We ran DFT-HSE06 on CrHfF6 (space group I4/mmm) (spins alternating (110) planes) (remark: doubtful: it includes the strain energy of another functional's geometry) and found that its energy difference ΔE relative to the ferromagnetically initialised solution is -4.35 meV per Cr atom.
We ran DFT-r2SCAN on HfCrNb₂C₄ (hafnium chromium niobium carbide) (space group C2/m, #12) (alternating spin-up and spin-down (110) planes) (remark: doubtful: it includes the strain energy of another functional's geometry) and found that its energy difference ΔE relative to the ferromagnetically initialised solution is 76.30 meV per Cr atom.
When Sb₂CrO₂S₃ (space group I4/mmm, #139) (alternating spin-up and spin-down (101) planes) is calculated with HISS (remark: doubtful: it includes the strain energy of another functional's geometry), the energy difference ΔE relative to the ferromagnetically initialised solution is 35.93 meV per Cr atom.
When the Cr-Pd-Pt compound Cr₂Pd₃Pt₃ (space group Fmmm, #69) (alternating spin-up and spin-down (100) planes) is calculated with DFT-PBEsol (remark: doubtful), the energy difference ΔE relative to the ferromagnetically initialised solution is 128.1 meV per Cr atom.
We ran DFT-r2SCAN on Cr2BiTe6 (space group P-31m) (spins alternating (0001) planes) (remark: doubtful: it includes the strain energy of another functional's geometry) and found that its energy difference ΔE relative to the ferromagnetically initialised solution is -88.39 meV per Cr atom.
When Sr2CrTaO6 (space group P4/mbm) (spins alternating (100) planes) is calculated with DFT-HSE06 (remark: doubtful: it includes the strain energy of another functional's geometry), the energy difference ΔE relative to the ferromagnetically initialised solution is -94.62 meV per Cr atom.
We ran DFT (LDA) on CrZr₂NbN₄ (chromium zirconium niobium nitride) (space group I4̄m2, #119) (without spin polarization) (remark: doubtful: it includes the strain energy of another functional's geometry) and found that its energy difference ΔE relative to the ferromagnetically initialised solution is 423.6 meV per Cr atom.
When the Cr-Pd compound CrPd₈ (space group I4/mmm, #139) (alternating spin-up and spin-down (110) planes) is calculated with DFT-HSE06 (remark: doubtful: it includes the strain energy of another functional's geometry), the energy difference ΔE relative to the ferromagnetically initialised solution is -21.29 meV per Cr atom.
When CrPtF₆ (chromium platinum fluoride) (space group P1̄, #2) (alternating spin-up and spin-down (010) planes) is calculated with SOGGA (remark: doubtful: it includes the strain energy of another functional's geometry), the energy difference ΔE relative to the ferromagnetically initialised solution is 14.48 meV per Cr atom.
When Ba₂Cr₄As₄N (space group Pmmm, #47) (alternating spin-up and spin-down (100) planes) is calculated with SCAN+rVV10 (remark: doubtful: it includes the strain energy of another functional's geometry), the energy difference ΔE relative to the ferromagnetically initialised solution is -168.7 meV per Cr atom.
When SrCrF₄ (strontium chromium fluoride) (space group I4/mcm, #140) (alternating spin-up and spin-down (101) planes) is calculated with LAK (remark: doubtful: it includes the strain energy of another functional's geometry), the energy difference ΔE relative to the ferromagnetically initialised solution is 1.86 meV per Cr atom.
We ran DFT-r2SCAN on Cr₂Ga₂SeS₅ (space group Cm, #8) (alternating spin-up and spin-down (001) planes) (remark: doubtful: it includes the strain energy of another functional's geometry) and found that its energy difference ΔE relative to the ferromagnetically initialised solution is 13.07 meV per Cr atom.
We ran PBEsol+SOC on CsRbMgCrH₆ (space group P3m1, #156) (alternating spin-up and spin-down (101̄0) planes) (remark: doubtful: it includes the strain energy of another functional's geometry) and found that its energy difference ΔE relative to the ferromagnetically initialised solution is 1.52 meV per Cr atom.
When Cs₂LiCrH₆ (cesium lithium chromium hydride) (space group P3̄m1, #164) (without spin polarization) is calculated with vdW-DF2 (remark: doubtful: it includes the strain energy of another functional's geometry), the energy difference ΔE relative to the ferromagnetically initialised solution is 2237 meV per Cr atom.
When CrPd3Au (space group C2/c) (no spin) is calculated with r2SCAN-L (remark: doubtful: it includes the strain energy of another functional's geometry), the energy difference ΔE relative to the ferromagnetically initialised solution is 1008 meV per Cr atom.
When Sr₂Cr₂O₅ (strontium chromium oxide) (space group Pmmm, #47) (without spin polarization) is calculated with revTPSS (remark: doubtful: it includes the strain energy of another functional's geometry), the energy difference ΔE relative to the ferromagnetically initialised solution is 467.8 meV per Cr atom.